DFT results

| Formula | Space group | Case | Functional | H displacement from the ideal lattice site [Å] |
|---|---|---|---|---|
| tetragonal rutile SnO$_{2}$ | - | O-site H (HO), net charge +1 e | r²SCAN | 0.01 |
| bixbyite In$_{2}$O$_{3}$ | Ia$\bar{3}$ | O-site H (HO), net charge +1 e | r²SCAN | 0.20 |
| zinc-blende GaAs | F$\bar{4}$3m | As-site H (HAs), relaxed off-site H configuration, +2 charge state | r²SCAN | 0.74 |
| zinc-blende AlAs | F-43m | H on As's site, neutral, H relaxed off the site, like an interstitial beside a vacancy | r²SCAN | 1.36 |
| zinc-blende SiC | - | C-site H (HC), net charge +3 e | r²SCAN | 0.28 |
| monoclinic ZrO$_{2}$ | - | O-site H (HO), three-coordinate oxygen site, defect charge +1 | r²SCAN | 0.06 |
| C | Fd-3m | H on C's site, neutral, 1 unpaired electron, H relaxed off the site | r²SCAN | 0.58 |